We ran r2SCAN on monoclinic Cr1 Fe1 Nb6 V4 (C2/m) and found that its v$_{L}$ (polycrystal) is 5.412 km s⁻¹, its transverse sound velocity v$_{t}$ of the polycrystalline aggregate is 1.966 km s⁻¹ and its Debye temperature from elastic wave velocities is 268.4 K.

When monoclinic Ag2 Cr1 S4 Ti1 (P2/m) is calculated with PBEsol, the v$_{L}$ (polycrystal) is 4.609 km s⁻¹, the transverse sound velocity v$_{t}$ of the polycrystalline aggregate is 2.250 km s⁻¹ and the Debye temperature from elastic wave velocities is 287.8 K.

We ran MACE-MPA-0 (machine-learned potential) on cubic Cs3 H1 O4 Se1 (P$\bar{4}$3m) and found that its v$_{L}$ (polycrystal) is 2.822 km s⁻¹, its transverse sound velocity v$_{t}$ of the polycrystalline aggregate is 1.530 km s⁻¹ and its Debye temperature from elastic wave velocities is 171.6 K.

When orthorhombic ordered Zr$_{1.5}$Ti$_{0.5}$N (Amm2) is calculated with PBEsol, the v$_{L}$ (polycrystal) is 7.107 km s⁻¹, the transverse sound velocity v$_{t}$ of the polycrystalline aggregate is 3.977 km s⁻¹ and the Debye temperature from elastic wave velocities is 536.9 K.

We ran PBEsol on LaAgInGa2 (Imm2) and found that its v$_{L}$ (polycrystal) is 4.032 km s⁻¹, its transverse sound velocity v$_{t}$ of the polycrystalline aggregate is 2.168 km s⁻¹ and its Debye temperature from elastic wave velocities is 258.7 K.

We ran PET-OMat-S (machine-learned potential) on Cr6AlGaN2 (Fm-3m) and found that its v$_{L}$ (polycrystal) is 6.758 km s⁻¹, its transverse sound velocity v$_{t}$ of the polycrystalline aggregate is 3.597 km s⁻¹ and its Debye temperature from elastic wave velocities is 533.8 K.

When zinc blende Si$_{0.5}$Ge$_{0.5}$ (F$\bar{4}$3m) (at 4.5 GPa) is calculated with PET-OMAD-S (machine-learned potential), the v$_{L}$ (polycrystal) is 6.189 km s⁻¹, the transverse sound velocity v$_{t}$ of the polycrystalline aggregate is 3.357 km s⁻¹ and the Debye temperature from elastic wave velocities is 410.0 K.

We ran SevenNet-0 (machine-learned potential) on cubic Rh1 Te1 Y1 (F$\bar{4}$3m) and found that its v$_{L}$ (polycrystal) is 4.345 km s⁻¹, its transverse sound velocity v$_{t}$ of the polycrystalline aggregate is 1.816 km s⁻¹ and its Debye temperature from elastic wave velocities is 213.8 K.

When tetragonal ordered Zr$_{2}$Sn$_{0.25}$Ge$_{0.75}$ (I4mm) is calculated with PBEsol, the v$_{L}$ (polycrystal) is 5.033 km s⁻¹, the transverse sound velocity v$_{t}$ of the polycrystalline aggregate is 2.583 km s⁻¹ and the Debye temperature from elastic wave velocities is 316.2 K.

When cubic Pd1 Si1 V6 (Pm$\bar{3}$) is calculated with PET-OMAD-S (machine-learned potential), the v$_{L}$ (polycrystal) is 6.699 km s⁻¹, the transverse sound velocity v$_{t}$ of the polycrystalline aggregate is 3.578 km s⁻¹ and the Debye temperature from elastic wave velocities is 506.9 K.

We ran PBEsol on orthorhombic ordered Al$_{0.8}$Ga$_{0.2}$Sb$_{0.8}$As$_{0.2}$ (Imm2) and found that its v$_{L}$ (polycrystal) is 4.693 km s⁻¹, its transverse sound velocity v$_{t}$ of the polycrystalline aggregate is 2.644 km s⁻¹ and its Debye temperature from elastic wave velocities is 289.4 K.

When MgHfF6 (Fm-3m) is calculated with SevenNet-l3i5 (machine-learned potential), the v$_{L}$ (polycrystal) is 5.648 km s⁻¹, the transverse sound velocity v$_{t}$ of the polycrystalline aggregate is 3.051 km s⁻¹ and the Debye temperature from elastic wave velocities is 401.9 K.

We ran PBEsol on monoclinic At6 Cs2 K1 Rb3 (Cm) and found that its v$_{L}$ (polycrystal) is 1.825 km s⁻¹, its transverse sound velocity v$_{t}$ of the polycrystalline aggregate is 0.970 km s⁻¹ and its Debye temperature from elastic wave velocities is 85.71 K.

When cubic Bi1 Cd1 Na1 Sr1 (F$\bar{4}$3m) is calculated with vdW-DF2, the v$_{L}$ (polycrystal) is 2.556 km s⁻¹, the transverse sound velocity v$_{t}$ of the polycrystalline aggregate is 1.303 km s⁻¹ and the Debye temperature from elastic wave velocities is 134.2 K.

We ran SevenNet-0 (machine-learned potential) on Rb3SeO4F (P-43m) and found that its v$_{L}$ (polycrystal) is 3.351 km s⁻¹, its transverse sound velocity v$_{t}$ of the polycrystalline aggregate is 1.781 km s⁻¹ and its Debye temperature from elastic wave velocities is 211.1 K.

We ran MACE-MPA-0 (machine-learned potential) on MnPd2Pb (Fm-3m) and found that its v$_{L}$ (polycrystal) is 3.383 km s⁻¹, its transverse sound velocity v$_{t}$ of the polycrystalline aggregate is 1.201 km s⁻¹ and its Debye temperature from elastic wave velocities is 156.3 K.

We ran PBEsol on Ca4Sn2TeSe5 (C2/m) (remark: doubtful: it relaxed to a cell whose proportions differ from the given one's by over 8%) and found that its v$_{L}$ (polycrystal) is 4.348 km s⁻¹, its transverse sound velocity v$_{t}$ of the polycrystalline aggregate is 2.498 km s⁻¹ and its Debye temperature from elastic wave velocities is 275.6 K.

When In5P4As (Imm2) is calculated with r2SCAN, the v$_{L}$ (polycrystal) is 4.760 km s⁻¹, the transverse sound velocity v$_{t}$ of the polycrystalline aggregate is 2.618 km s⁻¹ and the Debye temperature from elastic wave velocities is 292.2 K.

We ran PBEsol on LaYTl2Te3S (Pm) and found that its v$_{L}$ (polycrystal) is 2.833 km s⁻¹, its transverse sound velocity v$_{t}$ of the polycrystalline aggregate is 1.656 km s⁻¹ and its Debye temperature from elastic wave velocities is 170.6 K.

We ran PET-OMat-S (machine-learned potential) on cubic Ba1 Pd1 Y3 (Pm$\bar{3}$m) and found that its v$_{L}$ (polycrystal) is 3.709 km s⁻¹, its transverse sound velocity v$_{t}$ of the polycrystalline aggregate is 1.986 km s⁻¹ and its Debye temperature from elastic wave velocities is 201.2 K.

When CaInAlCl2F4 (C2) is calculated with PBEsol, the v$_{L}$ (polycrystal) is 3.300 km s⁻¹, the transverse sound velocity v$_{t}$ of the polycrystalline aggregate is 1.586 km s⁻¹ and the Debye temperature from elastic wave velocities is 195.0 K.

We ran PBEsol on cubic B1 Ga3 N4 (P$\bar{4}$3m) and found that its v$_{L}$ (polycrystal) is 8.337 km s⁻¹, its transverse sound velocity v$_{t}$ of the polycrystalline aggregate is 4.853 km s⁻¹ and its Debye temperature from elastic wave velocities is 750.0 K.

We ran PBEsol on tetragonal Au2 Hf1 Nb2 Ta3 (I4mm) and found that its v$_{L}$ (polycrystal) is 4.162 km s⁻¹, its transverse sound velocity v$_{t}$ of the polycrystalline aggregate is 1.914 km s⁻¹ and its Debye temperature from elastic wave velocities is 246.1 K.

When cubic Hf1 O1 Y3 (Pm$\bar{3}$m) is calculated with SevenNet-l3i5 (machine-learned potential), the v$_{L}$ (polycrystal) is 4.221 km s⁻¹, the transverse sound velocity v$_{t}$ of the polycrystalline aggregate is 1.960 km s⁻¹ and the Debye temperature from elastic wave velocities is 234.8 K.